First-principles data

With GGA-PBEsol, we obtain for B2Nb2S7O [Cm] a density ρ of 3.827 g cm⁻³, a mean nearest-neighbor separation of 1.903 Å, a unit-cell edge length a of 9.958 Å, a b of 7.720 Å, a c of 6.652 Å and a lattice parameter β (conventional cell) of 130.5 deg.
Calculations on the (11-20) surface of CdZnS2 [P3m1] (6.0 Å film) with HSE06@PBE yield a calculated band-gap energy of 3.20 eV.